First-principles data

Crystal; Space group; Case; Theory; Calculated widest DOS gap near the Fermi level E_F [eV]; Calculated ε(lowest unoccupied) − ε(highest occupied) [eV]
CdMgSe2; P3m1, No. 156; P_Se defect (next to 1 Cd and 3 Mg), x_P = 5.56%; PBE; 1.249; 0.000
InGaSe2; R3m; Zn substituting for Ga, 1 in 7; PBE+D3(BJ); 0.201; 0.000